Formula; Space group; System; Functional; Result; lab value
tetragonal LiMnO; I4/mmm; -; GGA-PBE; atomic volume 11.7 Å3/atom; -
hexagonal Co7Ge; P-6m2; -; r²SCAN; "largest site-resolved magnetic moment 1.94 μB; volume magnetization μ_0M 1.57 T; magnitude of the spin polarisation of the Fermi-level density of states 67 %; energy advantage of parallel spin alignment over the best alternative arrangement 114 meV per magnetic atom"; -
HgCdAsBr; P2/m; -; r²SCAN+rVV10; formation energy from the elements -0.42 eV atom⁻¹; -
La2Rh17; R-3m; -; r²SCAN; magnetic moment 0.23 μ_B/atom; -
tetragonal Tl4SnSe3; I4/mcm; -; GGA-PBE; atomic volume 29.4 Å3/atom; -
cubic ZrNH; F-43m; compare: mixture; GGA-PBEsol; "PBEsol equilibrium volume 10.26 Å3/atom; formation energy calculated with the PBEsol functional -1.216 eV atom⁻¹"; -
tetragonal Heusler Rh2FeSn; -; -; r²SCAN; "largest site-resolved magnetic moment 3.38 μB; volume magnetization μ_0M 0.81 T; magnitude of the spin polarisation of the Fermi-level density of states 8 %"; saturation moment per atom 0.925 μB (tetragonally distorted Heusler, 4.2 K)
tetragonal Ba2ThF8; I4/mmm; -; r²SCAN; "volumetric mass density 4.84 g/cm^3; energy relative to competing phases 44 meV per atom; cohesive energy E_c 5.84 eV atom⁻¹"; -